Crystal, Symmetry, Case, Theory, Remark, Result
MgCdSe2, I-42d, -, SCAN, doubtful: it includes the strain energy of another functional's geometry, formation energy -1.07 eV/atom
NiCu6In, P-6m2, on the lattice of AuCu6In, r2SCAN, -, calculated band gap 0.00 eV